At the r2SCAN+rVV10 level, wurtzite-structure GaN containing 12.5 at.% calcium and 12.5 at.% tin relative to total cations (zero stress, single Ga₃₆Ca₆Sn₆N₄₈ SQS, homogeneous polarization switching via the nonpolar h-BN-like phase) (remark: not checked against measurements) shows a switching barrier of 345.4 meV per formula unit, an energy of the reversed state relative to the start, with the dopants left in place of -3.1 meV per formula unit and a spontaneous polarization (half the charge switched along c) of 122.4 μC/cm².
According to r2SCAN, a Ga atom (with a share of the trapped electrons; neighbours O at 1.83, 1.91 and 1.91 Å; nearest metal Ga at 2.52 Å; 1.5 Å from the defect) at an O vacancy with one H 2.8 Å away (charge -1; as H on metal; the missing O was bonded to 3 Ga; the metals nearest to the vacant site are Ga at 1.5 Å, Ga at 1.6 Å, Ga at 2.5 Å, Zn at 3.3 Å and Zn at 3.7 Å) in non-crystalline Ga-Zn oxide of metal composition Ga:Zn = 1:2 (remark: such values missed their lab check; a learned potential made the glass; metals trap two of the electrons, and in HSE06 such forms are almost never as stable as charge +1) has a quadrupole coupling C_Q of ⁷¹Ga of -25.6 MHz and a field-gradient asymmetry η of 0.76.
At the HSE06 level, rhodium substituting for zinc (RhZn) in zinc-blende ZnTe shows an emission width at 300 K (electron capture at charge 0) of 0.28 eV.
At the HSE06-D3(BJ)//r2SCAN+rVV10 level, the reaction O-Pd(acac)* + HCOOH → O-Pd(O2CH)* + Hacac (co-reactant's ligand exchange; following O-H* + Pd(acac)2 → O-Pd(acac)* + Hacac; the grafted Pd is bonded to one O and one OH of the surface) on α-cristobalite SiO₂(101) with a single-silanol surface concentration of 4.9 × 10¹⁴ cm⁻² (simulation cell of area 1.63 nm²) (remark: r2SCAN+rVV10 missed its lab check on barriers) shows an activation barrier (from the adsorbed state) of 1.40 eV, a transition-state energy (relative to the separated reactants) of 0.52 eV and a reverse barrier (from the adsorbed products) of 0.01 eV.
According to transition-state theory with Eckart tunneling on PW6B95-D3(BJ)//ωB97X-D3(BJ), the gas-phase protolysis of the Ta–Cp bond in TaCp(CO)4 by HCl, giving TaCl(CO)₄ + CpH (remark: the same calculation in ωB97M-V missed its lab check on rates) has a log10 of the rate constant in cm³ molecule⁻¹ s⁻¹ (100 °C, high-pressure limit) of -35.1, a log10 of the rate constant in cm³ molecule⁻¹ s⁻¹ (200 °C, high-pressure limit) of -30.5, a log10 of the rate constant in cm³ molecule⁻¹ s⁻¹ (300 °C, high-pressure limit) of -27.5 and a log10 of the rate constant in cm³ molecule⁻¹ s⁻¹ (400 °C, high-pressure limit) of -25.4.
According to r2SCAN, As_C at a C dangling-bond site backed by three Si atoms near the SiO₂/4H-SiC{0001} interface (interface 2 (SiO₂ on the carbon face, (0001̄), of 4H-SiC), 0.9 Å into the 4H-SiC) (remark: one site in one model; not checked against measurements) has a passivation reaction energy (negative if exothermic) exchanging atoms with grey As and graphite (Fermi level at mid-gap of 4H-SiC) of -0.34 eV.
At the PBE0-D3(BJ)/SMD//B3LYP-D4 level, the aqueous cleavage of the Ge-Si bond of GeH(SiH3)(OH)-SiH3 (a cluster model of SiGe) by water (helped by H3PO4) (3 further explicit waters, etchant at 1 mol/L, direct path with no adduct) (remark: this method missed its lab check; the change with temperature is unreliable; ωB97M-V's barriers for Ge and SiGe are far above those from measured etch rates) shows a log10 of the Eyring rate per bond in s⁻¹ (80 °C, 1 mol/L of etchant) of -12.7 and a log10 of the Eyring rate per bond in s⁻¹ (160 °C, 1 mol/L of etchant) of -9.8.
At the optB88-vdW on rev-vdW-DF2 geometries level, an ordered monolayer of the thiol C11H24S (R-SH → RS* + H*, R = undecyl, H* on a surface anion) on bare rutile TiO2(110) (remark: this kind of calculation missed its lab check; sensitive to the slab's thickness; at one density or more, not every molecule is bonded to the surface; at one density or more, protons moved, so the layer isn't quite the equation's product) shows a packing density with the lowest energy per molecule (out of 2.61, 3.49 and 5.23) of 2.61 molecules/nm².